We ran transition-state theory on rev-vdW-DF2//r2SCAN+rVV10 on the reaction C2H5* → C2H4 + H* at a full inhibitor layer of iodoethane (bound by EtI → C2H5* + I*; 2.6 per nm²) on bare Mo(110) slab (1.54 nm² supercell) (remark: r2SCAN+rVV10 missed its lab check on layers' densities and losses) and found that its Arrhenius activation energy of the forward reaction at 250 °C is 0.20 eV, its base-10 logarithm of the forward rate constant in s⁻¹ at 250 °C is 11.3, its log10 of the back-reaction rate constant in s⁻¹ at 250 °C is 10.7, its Arrhenius activation energy for desorption of the gaseous product at 250 °C is 1.03 eV and its log10 of the rate coefficient for desorption of the gaseous product in s⁻¹ at 250 °C is 7.4.
When the reaction C3H4F3S* → C3H4F3* + S* at a full inhibitor layer of CF3C2H4SH (bound by CF3C2H4SH → C3H4SF3* + ½ H2; 5.7 per nm²) on bare Ru(0001) slab (1.57 nm² supercell) is calculated with transition-state theory on r2SCAN+rVV10 (remark: this method missed its lab check on layers' densities and losses; with estimated vibrations), the Arrhenius activation energy of the forward reaction at 250 °C is 0.88 eV, the log10 A_fwd (pre-exponential in s⁻¹, T = 250 °C) is 13.2, the base-10 logarithm of the forward rate constant in s⁻¹ at 250 °C is 4.7 and the log10 of forward reaction events per site per second at 250 °C, disregarding the reverse reaction is 4.7.
We ran transition-state theory on rev-vdW-DF2//r2SCAN+rVV10 on the reaction C4H12NSi* → CH3* + C3H9NSi* at a full inhibitor layer of bis(dimethylamino)dimethylsilane (bound by SiMe2(NMe2)2 → SiC4H12N* + C2H6N*; 1.3 per nm²) on bare C54-TiSi2(001) (1.57 nm² cell) (remark: r2SCAN+rVV10 missed its lab check on layers' densities and losses; the slab has a lower form; with estimated vibrations) and found that its Arrhenius activation energy of the forward reaction at 250 °C is 0.94 eV, its base-10 logarithm of the forward rate constant in s⁻¹ at 250 °C is 3.8 and its log10 of forward reaction events per site per second at 250 °C, disregarding the reverse reaction is 3.8.
We ran transition-state theory on r2SCAN+rVV10 on the reaction 2 C2H5S* → C4H10S* + S* at a full inhibitor layer of ethanethiol (bound by EtSH → C2H5S* + ½ H2; 5.0 per nm²) on TiN(100) (clean surface) (1.78 nm² supercell) (remark: this method missed its lab check on layers' densities and losses; with estimated vibrations) and found that its Arrhenius activation energy of the forward reaction at 250 °C is 1.49 eV, its log10 A_fwd (pre-exponential in s⁻¹, T = 250 °C) is 13.2, its base-10 logarithm of the forward rate constant in s⁻¹ at 250 °C is -1.1 and its log10 of forward reaction events per site per second at 250 °C, disregarding the reverse reaction is -1.1.
We ran transition-state theory on HSE06-D3(BJ)//r2SCAN+rVV10 on the reaction C4H9S* + H* → BuSH at a full inhibitor layer of butanethiol (bound by BuSH + OH* → C4H9S* + H2O; 3.8 per nm²) on hydroxylated m-HfO₂(-111) (2.3 terminal OH/nm², 2.3 bridging OH/nm²) (1.31 nm² supercell) (remark: r2SCAN+rVV10 missed its lab check on layers' densities and losses; the saddle may be that of another motion) and found that its Arrhenius activation energy of the forward reaction at 250 °C is 0.90 eV, its base-10 logarithm of the forward rate constant in s⁻¹ at 250 °C is 4.5 and its log10 of the back-reaction rate constant in s⁻¹ at 250 °C is 10.8.
When the reaction C4H9S* → C4H8 + SH* at a full inhibitor layer of butanethiol (bound by BuSH + OH* → C4H9S* + H2O; 5.5 per nm²) on hydroxylated wurtzite ZnO(0001), with 5.6 bridging OH per nm² (1.44 nm² cell) is calculated with transition-state theory on HSE06-D3(BJ)//r2SCAN+rVV10 (remark: r2SCAN+rVV10 missed its lab check on layers' densities and losses; the polar slab has an unscreened field), the Arrhenius activation energy of the forward reaction at 250 °C is 2.79 eV, the base-10 logarithm of the forward rate constant in s⁻¹ at 250 °C is -12.8 and the log10 of the back-reaction rate constant in s⁻¹ at 250 °C is -5.9.
We ran transition-state theory on r2SCAN+rVV10 on the reaction C4H9S* → C4H9* + S* at a full inhibitor layer of butanethiol (bound by BuSH → C4H9S* + ½ H2; 6.1 per nm²) on bare W(110) slab (1.48 nm² supercell) (remark: this method missed its lab check on layers' densities and losses; with estimated vibrations) and found that its Arrhenius activation energy of the forward reaction at 250 °C is 0.44 eV, its log10 A_fwd (pre-exponential in s⁻¹, T = 250 °C) is 13.0, its base-10 logarithm of the forward rate constant in s⁻¹ at 250 °C is 8.8 and its log10 of forward reaction events per site per second at 250 °C, disregarding the reverse reaction is 8.8.
When the reaction C8H18O3P* + H* → C8H18 + HO3P* at a full inhibitor layer of octylphosphonic acid (bound by OctPO3H2 + NH2* → PC8H18O3* + NH3; 4.3 per nm²) on amorphous Si₃N₄ film surface with NH₂ and NH site densities of 4.3 and 4.3 nm⁻², respectively (1.16 nm² supercell) is calculated with transition-state theory on HSE06-D3(BJ)//r2SCAN+rVV10 (remark: r2SCAN+rVV10 missed its lab check on layers' densities and losses; its edge-sharing tetrahedra may be unusually reactive; one patch of a glass that a learned potential made; the slab has a lower form), the Arrhenius activation energy of the forward reaction at 250 °C is 2.93 eV and the base-10 logarithm of the forward rate constant in s⁻¹ at 250 °C is -14.5.
We ran transition-state theory on r2SCAN+rVV10 on the reaction C4H9S* → C4H9* + S* at a full inhibitor layer of butanethiol (bound by BuSH → C4H9S* + ½ H2; 5.9 per nm²) on bare Cu(100) slab (1.01 nm² supercell) (remark: this method missed its lab check on layers' densities and losses; with estimated vibrations) and found that its Arrhenius activation energy of the forward reaction at 250 °C is 0.75 eV, its log10 A_fwd (pre-exponential in s⁻¹, T = 250 °C) is 13.5, its base-10 logarithm of the forward rate constant in s⁻¹ at 250 °C is 6.3 and its log10 of forward reaction events per site per second at 250 °C, disregarding the reverse reaction is 6.3.
When the reaction C6H6O3P* + H* → PhPO3H2 at a full inhibitor layer of phenylphosphonic acid (bound by PhPO3H2 + OH* → PC6H6O3* + H2O; 3.4 per nm²) on a-SiO₂ (4.1 OH/nm²) (1.45 nm² supercell) is calculated with transition-state theory on ωB97M-V//r2SCAN+rVV10 (remark: r2SCAN+rVV10 missed its lab check on layers' densities and losses; one patch of a glass that a learned potential made; the saddle may be that of another motion; the slab has a lower form), the Arrhenius activation energy of the forward reaction at 250 °C is 2.53 eV, the base-10 logarithm of the forward rate constant in s⁻¹ at 250 °C is -9.4 and the log10 of the back-reaction rate constant in s⁻¹ at 250 °C is 10.2.
We ran transition-state theory on optB88-vdW//r2SCAN+rVV10 on the reaction C5H13O3Si* + H* → C5H14O3Si at a full inhibitor layer of trimethoxy(propyl)silane (bound by Si(nPr)(OMe)3 + H* → SiC5H13O2* + CH4O; 2.0 per nm²) on amorphous WO₃ slab with a surface OH density of 4.1 per nm², modeling the native oxide on tungsten (1.46 nm² supercell) (remark: r2SCAN+rVV10 missed its lab check on layers' densities and losses; one patch of a glass that a learned potential made; the reference surface relaxed to a lower form) and found that its Arrhenius activation energy of the forward reaction at 250 °C is 1.75 eV, its base-10 logarithm of the forward rate constant in s⁻¹ at 250 °C is -4.2 and its log10 of the back-reaction rate constant in s⁻¹ at 250 °C is 2.2.